Calculated properties

N substituting for O (site 2 of 4) in orthorhombic IrBi3O7 (Cmcm) (1 in 28) was studied in BEEF-vdW, where its density of electronic states g(E) within roughly 0.4 eV on either side of the Fermi level equals 0.327 states/eV per atom. orthorhombic SmAsTe (Pnma) was studied in GGA-PBEsol, where its density of electronic states g(E) within roughly 0.4 eV on either side of the Fermi level equals 2.567 states/eV per atom, its spin polarization near E_F equals 87.34 % and its maximum site-projected spin moment equals 5.404 μB.